Computed values

| Formula | Space group | System | Theory | Remark | Result |
|---|---|---|---|---|---|
| W adatom on free-standing single-layer 1H-MoS₂ under 2% biaxial tensile strain, with one S vacancy in the top face and one in the bottom face as close as possible | - | - | RPBE on r2SCAN+rVV10 geometries | not checked against measurements | energy barrier for passing through the monolayer from the landing site 2.27 eV |
| OH/NbSi₂(10-12) adlayer system with Si termination | - | slab area 1.53 × 10⁻¹⁴ cm² per cell | RPBE//rev-vdW-DF2 | not checked against measurements; the surface itself rearranges | average formation energy per adsorbate at a coverage of 7.8 nm⁻², relative to gas-phase H₂O and H₂ -0.65 eV; average formation energy per adsorbate at a coverage of 9.8 nm⁻², relative to gas-phase H₂O and H₂ -0.67 eV; average formation energy per adsorbate at a coverage of 11.7 nm⁻², relative to gas-phase H₂O and H₂ -0.63 eV; average formation energy per adsorbate at a coverage of 13.7 nm⁻², relative to gas-phase H₂O and H₂ -0.59 eV |
| Ir | No. 225 | four-layer hexagonal inclusion on (111), two-interface total | PBEsol on r2SCAN geometries | not checked against measurements | planar fault energy 828 mJ/m² |
| initially bare amorphous HfO2, after replacing 2.5 O per nm² by 2 Cl each | - | 1.20 nm² cell | rev-vdW-DF2//r2SCAN+rVV10 | a rebuilt layer, which a real surface needn't reach; one patch of a glass that a learned potential made | change in the vacuum level from the unmodified surface, with potentials aligned deep in the slab 0.73 eV |